Simulation summary

Q: What does PET-MAD-S 1.6+D3(BJ) (machine-learned potential) give for Ga₅PAs₃Sb [Imm2]?
A: The elastic-constant Debye temperature TD is 322.3 K.

Q: What does GFN1-xTB (tight binding) give for Al₅P₄Sb [Imm2]?
A: The elastic-constant Debye temperature TD is 408.3 K.

Q: What does PBEsol give for Sr₂MgSe₃ [P-3m1]?
A: The elastic-constant Debye temperature TD is 277.4 K.

Q: What does PBEsol give for MgCdZn₄Te₆ [P3m1]?
A: The elastic-constant Debye temperature TD is 198.5 K.

Task: estimate the PBEsol result for BaSrLa₂Ag₈ [Immm].
Answer: elastic-constant Debye temperature TD 168.5 K

Q: What does HSE06 give for BaPtP₂ [P2/m]?
A: The elastic-constant Debye temperature TD is 278.8 K.

Q: What does PBEsol give for Ti₂V₂CN₃ [Pm]?
A: The elastic-constant Debye temperature TD is 945.0 K.

Q: What does PBEsol give for Nb₅Mo₃ [Pmm2]?
A: The elastic-constant Debye temperature TD is 377.1 K.

Task: estimate the HSE06+D3(BJ) result for SnPtS₂Te₂ [P2/m].
Answer: elastic-constant Debye temperature TD 218.2 K

Task: estimate the PBEsol result for LiBaOH [P4/nmm].
Answer: elastic-constant Debye temperature TD 375.8 K

Q: What does PBEsol give for LaAgCdAs₂ [P3m1]?
A: The elastic-constant Debye temperature TD is 230.7 K.

Q: What does PBEsol give for Be₂Zn₃S₄Te [R3m]?
A: The elastic-constant Debye temperature TD is 383.6 K.